Computed values

Ni3Pt4Zn2 in C2/m was studied in r²SCAN + spin-orbit coupling, where its magnetocrystalline anisotropy constant equals 2.67 MJ/m³, its magneto-crystalline anisotropy energy E_MCA equals 0.67 meV per magnetic atom, its μ₀H_K equals 25 T, its hardness parameter κ equals 6.82 and its theoretical (BH)_max equals 14 kJ/m³.
Within r²SCAN + spin-orbit coupling, tetragonal AgCr2Pd9 in P4/mmm, #123 is found to have a magnetocrystalline anisotropy constant of -0.49 MJ/m³ and a magneto-crystalline anisotropy energy E_MCA of -0.27 meV per magnetic atom.
trigonal InIrLaO6 in P-31c, #163 was studied in r²SCAN + spin-orbit coupling, where its orbital moment μL of Ir with magnetisation parallel to [102] equals -0.025 μ_B, its orbital moment μL of O with magnetisation parallel to [102] equals 0.010 μ_B, its m_orb(Ir) for M ∥ [1 0 −0.15] equals -0.013 μ_B and its m_orb(O) for M ∥ [1 0 −0.15] equals 0.011 μ_B.
Electrons in ZnS in P3m1 was studied in HSE06 + spin-orbit coupling, where its thermoelectric power at 900 K and a carrier density of 1e+18 cm⁻³ equals -433 μV/K, its thermoelectric power at 900 K and a carrier density of 1e+19 cm⁻³ equals -241 μV/K and its thermoelectric power at 900 K and a carrier density of 1e+20 cm⁻³ equals -86 μV/K.
Within DFT (r2SCAN), HfCoIn5 in P4/mmm is found to have a ΔE_hull of 87 meV/atom.
Holes in orthorhombic PtTaTe5 in Cmcm, #63 was studied in r²SCAN + spin-orbit coupling (remark: The undoped crystal's own electrons and holes change the coefficient by 10 μV/K or more up to 10²¹ per cm³ at 300 K, up to 10²¹ at 600 K and up to 10²¹ at 900 K, and the second set's often at heavier doping and lower temperature too. Those values hang on the overlap, and on giving electrons and holes the same relaxation time. r2SCAN can close a real gap), where its thermoelectric power at 600 K and a carrier density of 1e+18 cm⁻³ equals 6 μV/K, its thermoelectric power at 600 K and a carrier density of 1e+19 cm⁻³ equals 5 μV/K, its thermoelectric power at 600 K and a carrier density of 1e+20 cm⁻³ equals 5 μV/K and its thermoelectric power at 600 K and a carrier density of 1e+21 cm⁻³ equals 1 μV/K.
Within r²SCAN + spin-orbit coupling, millerite (NiS) in R3m is found to have a magnetocrystalline anisotropy constant of -0.10 MJ/m³ and a magneto-crystalline anisotropy energy E_MCA of -0.018 meV per magnetic atom.
Within r²SCAN with HSE06 band edges, O_i in orthorhombic Al2Ba2O5 in Imma, #74 (in the growth regime where the defect forms most readily) (remark: further charges may be stable; The perfect crystal gains by a distortion that a defect or a carrier set off in another calculation, so it is probably unstable at 0 K, and these numbers are for the undistorted form) is found to have an energy of defect formation with the Fermi level at the gap centre of -0.51 eV.
rutile-type F2Zn (using the r²SCAN-relaxed structure) was studied in r²SCAN with independent particles and G0W0's gap, where absorption reaches 1 per μm (remark: by direct transitions alone, 0.96 eV above the indirect gap), where its theoretical optical band gap equals 9.31 eV. Measurements on it find a band gap of 7.0 eV.
tetragonal AuCa2Pd3Sb4 in P-4m2, #115 was studied in DFT (r2SCAN), where its Au quadrupolar coupling magnitude equals 49.3 MHz and its highest-frequency Au NQR line equals 24.6 MHz.
Within HSE06 + spin-orbit coupling, trigonal As4GeSe7 in P-3m1, #164 is found to have a ratio of c-axis electrical conductivity to relaxation time at 600 K without doping of 0.0032 ×10¹⁸ per Ω m s and a ratio of c-axis electrical conductivity to relaxation time at 900 K without doping of 0.047 ×10¹⁸ per Ω m s.
Within r²SCAN+rVV10 with HSE06 band edges, In_Sn in rhombohedral ordered Sn0.125Ge0.875Te in R3m, #160 (in the growth regime where the defect forms most readily) is found to have an E_form at the VBM (q = 0) of 0.48 eV and an E_form at the VBM (q = -1) of 0.48 eV.
orthorhombic GeO2 in Ama2, #40 (T = 300 K) was studied in DFT (r2SCAN), where its median phonon group velocity (heat-carrying modes, minimum-κ direction) equals 1.9 km s⁻¹.
Within DFT (r2SCAN), rhombohedral MgO6OsYb2 in R-3, #148 is found to have a Vzz(Os) of -6.77 ×10²¹ V/m² and an EFG asymmetry parameter η at the Os site of 0.03.
monoclinic CoPdV in C2/m, #12 was studied in r²SCAN + spin-orbit coupling, where its magnetocrystalline anisotropy constant equals 0.54 MJ/m³ and its magneto-crystalline anisotropy energy E_MCA equals 0.13 meV per magnetic atom.
Within DFT (r2SCAN), the 193Ir Mössbauer spectrum of tetragonal AuHfIrSc in P4mm, #99 is found to have an electric quadrupole splitting at the iridium nucleus of -1.13 mm/s, a Vzz(Ir) of -7.30 ×10²¹ V/m² and an EFG asymmetry parameter η at the Ir site of 0.00.
triclinic Cr4KSe8V in P-1, #2 was studied in DFT (r2SCAN), where its formation energy per atom equals -0.96 eV atom⁻¹.
Within r²SCAN + spin-orbit coupling, orthorhombic CrInSe4Zn in Imma, #74 is found to have a magnetocrystalline anisotropy constant of 0.014 MJ/m³ and a magneto-crystalline anisotropy energy E_MCA of 0.014 meV per magnetic atom.
Within r²SCAN+rVV10, triclinic AgBa6N3 in P-1, #2 is found to have a ΔE_hull of 32 meV/atom, a cohesive energy of the solid of 3.66 eV atom⁻¹, a D(EF) of 0.23 per eV per atom, a γ_bare of 5.3 mJ/(mol K²) and a volumetric mass density of 5.03 g/cm³.
tetragonal Ir2LaZn4 in P4_2/mnm, #136 was studied in DFT (r2SCAN), where its Ir quadrupolar coupling magnitude equals 532 MHz and its highest-frequency Ir NQR line equals 297 MHz.
Within r²SCAN shifted to the HSE06 gap, cubic GdK4Np3O12 in Im-3m, #229 is found to have a maximum theoretical PV efficiency for a 0.5-micrometer-thick absorber (direct absorption only) of 6.4 %.
Within r²SCAN + spin-orbit coupling, tetragonal F6LiMgV in P4_2nm, #102 is found to have a magnetocrystalline anisotropy constant of 0.13 MJ/m³, a magneto-crystalline anisotropy energy E_MCA of 0.080 meV per magnetic atom, a μ₀H_K of 1.4 T, a hardness parameter κ of 1.70 and a theoretical (BH)_max of 11 kJ/m³.
Bi_Hf in monoclinic HfO2 in P2_1/c, #14 was studied in r²SCAN with HSE06 band edges (remark: further charges may be stable), where its FWHM at 300 K of the luminescence from electron capture by a centre of charge +1 equals 0.67 eV.
CrNi5Pt6 in Immm was studied in r²SCAN + spin-orbit coupling, where its magneto-crystalline anisotropy energy E_MCA equals 0.14 meV per magnetic atom.
the ScAs/InGaAs2 (001) contact was studied in r²SCAN with HSE06 band edges (remark: this method failed a lab check: a barrier's change between two contacts on one III–V crystal; this method failed a lab check: a barrier's change between two nitrides or other such compounds on Si or Ge), where its electron Schottky barrier equals -0.17 eV and its hole Schottky barrier equals 0.69 eV.
tetragonal Ni14SiTa in P4/mmm, #123 was studied in DFT (r2SCAN), where its D(EF) equals 0.81 per eV per atom and its γ_bare equals 30.7 mJ/(mol K²).
Within r²SCAN+rVV10, LaYC in C2/m is found to have a ΔE_hull of 34 meV/atom, a cohesive energy of the solid of 5.72 eV atom⁻¹, a D(EF) of 0.61 per eV per atom, a γ_bare of 4.35 mJ/(mol K²) and a volumetric mass density of 5.24 g/cm³.
hexagonal AuBLaPt3 in P6/mmm, #191 was studied in DFT (r2SCAN), where its Vzz(B) equals -0.18 ×10²¹ V/m², its B quadrupolar coupling magnitude equals 0.173 MHz and its highest-frequency B NQR line equals 0.087 MHz.
Within r²SCAN with HSE06 band edges, interstitial Ca in Ca2ZnN2 in I4/mmm (remark: further charges may be stable) is found to have a donor ionization energy (+/0) of 0.30 eV.
rhombohedral CrGa2O6V in R3, #146 was studied in r²SCAN+U, where its rms displacement of Ga along c at 298 K equals 0.066 Å, its rms displacement of Ga perpendicular to c at 298 K equals 0.061 Å, its rms displacement of Cr along c at 298 K equals 0.056 Å, its rms displacement of Cr perpendicular to c at 298 K equals 0.054 Å, its rms displacement of V along c at 298 K equals 0.059 Å and its rms displacement of V perpendicular to c at 298 K equals 0.057 Å.
Within r²SCAN + spin-orbit coupling, MnPd14Zn in Amm2 is found to have a m_orb(Mn) for M ∥ b of 0.018 μ_B and an orbital moment per Mn atom (M ∥ c) of 0.016 μ_B.
Within DFT (r2SCAN), triclinic HO8P2RbZn2 in P-1, #2 (T = 300 K) is found to have a percent of heat-carrying phonon scattering due to four-phonon processes of 13 and an off-diagonal contribution to lattice thermal conductivity in percent of 26.